C54 TiSi₂ in Fddd, orthorhombic, Ir_Si defect, 1 out of 24 / r2SCAN+D3(BJ)-ATM / substitutional energy: 0.95 eV
tetragonal Ir₈W (001) in I4/mmm, tetragonal, thickness t = 5.8 Å / r²SCAN / electronic DOS in a window of about ±0.2 eV centered on the Fermi energy: 1.210 states/eV per atom